Calculated properties

NbCo2Si (Fm-3m) / SCAN / D(E) averaged from about 0.2 eV below to about 0.2 eV above EF: 0.314 states/eV per atom / Fermi velocity averaged over the Fermi surface: 4.700 10⁵ m/s / spin polarisation in the vicinity of the Fermi level: 77.90 % / maximum local spin moment: 1.408 μB
Ta4NbFe (C2/m) / r2SCAN+rVV10 / D(E) averaged from about 0.2 eV below to about 0.2 eV above EF: 0.848 states/eV per atom / spin polarisation in the vicinity of the Fermi level: -5.16 % / maximum local spin moment: 1.631 μB
NbMo2Pt2Al4 (C222), external pressure of 4 GPa / r²SCAN / D(E) averaged from about 0.2 eV below to about 0.2 eV above EF: 0.720 states/eV per atom
Ti5In (Cmmm) / LDA / D(E) averaged from about 0.2 eV below to about 0.2 eV above EF: 1.416 states/eV per atom
Ti3IrPd2Ge2Si (Amm2) / HSE / D(E) averaged from about 0.2 eV below to about 0.2 eV above EF: 0.445 states/eV per atom
MnCu3 (Pm-3m) / SCAN+rVV10 (remark: not the ground state) / D(E) averaged from about 0.2 eV below to about 0.2 eV above EF: 0.449 states/eV per atom / Fermi velocity averaged over the Fermi surface: 6.164 10⁵ m/s / spin polarisation in the vicinity of the Fermi level: -31.35 % / maximum local spin moment: 4.007 μB
Ti5In2 (C2/m), uniaxial ε_[001] = -3%, ε⊥ = 0 / rMS-RPBEl / D(E) averaged from about 0.2 eV below to about 0.2 eV above EF: 0.932 states/eV per atom
In2GaP2As (Immm), external pressure of 15 GPa / WC / D(E) averaged from about 0.2 eV below to about 0.2 eV above EF: 0.460 states/eV per atom
MgRuIrSn (F-43m) / optB88-vdW / D(E) averaged from about 0.2 eV below to about 0.2 eV above EF: 0.377 states/eV per atom / Fermi velocity averaged over the Fermi surface: 6.861 10⁵ m/s
InSb (P63/mmc), on the lattice of InAs / SCAN+rVV10 / D(E) averaged from about 0.2 eV below to about 0.2 eV above EF: 0.339 states/eV per atom / Fermi velocity averaged over the Fermi surface: 10.29 10⁵ m/s
V5Ru2Fe (I4/mmm), +2% uniaxial strain along [001], other dimensions held / GGA-PBEsol / D(E) averaged from about 0.2 eV below to about 0.2 eV above EF: 0.887 states/eV per atom / E_strain: 6.596 meV/atom / axial stress under uniaxial loading (tensile positive): 8.566 GPa
Ir2Ni2Ge3Si (Pm), under biaxial strain of -1.5% in the (010) plane / LDA / D(E) averaged from about 0.2 eV below to about 0.2 eV above EF: 0.270 states/eV per atom / E_strain: 4.300 meV/atom / ⟨σ∥⟩ (tension positive): -3.494 GPa
Mn4Pt2ZnCu (C222) / HSE / D(E) averaged from about 0.2 eV below to about 0.2 eV above EF: 0.238 states/eV per atom / spin polarisation in the vicinity of the Fermi level: -3.47 % / maximum local spin moment: 4.400 μB
CaCu5-type YCo5 / GGA-PBEsol / D(E) averaged from about 0.2 eV below to about 0.2 eV above EF: 1.575 states/eV per atom / spin polarisation in the vicinity of the Fermi level: -76.49 % / maximum local spin moment: 1.458 μB; vs experiment: ordered moment = 1.72 μB (CaCu5 type, for Co, 3g site, neutron diffraction)
Ru7Co (P-6m2) / GGA-PBEsol / D(E) averaged from about 0.2 eV below to about 0.2 eV above EF: 0.869 states/eV per atom / spin polarisation in the vicinity of the Fermi level: -1.80 % / maximum local spin moment: 1.073 μB
ordered Mg0.5Zn0.5Ag (P4/mmm), in the unit cell of MgAg2Sn / HSE / D(E) averaged from about 0.2 eV below to about 0.2 eV above EF: 0.251 states/eV per atom